Simulation summary

Task: estimate the r2SCAN+U+rVV10 result for the (01-2) surface of Ni(NO3)2 (P-1).
Answer: specific surface energy 0.2 J/m^2

Task: estimate the r2SCAN meta-GGA result for BaTiO3(100) (#20).
Answer: specific surface energy 0.9 J/m^2

Q: What does r2SCAN+U give for Sr2IrVO6(001) (#87) (remark: may be polar)?
A: The specific surface energy is 1.3 J/m^2.

Q: What does r2SCAN meta-GGA give for the (131) surface of Ti3IrO (Cmcm)?
A: The specific surface energy is 2.1 J/m^2.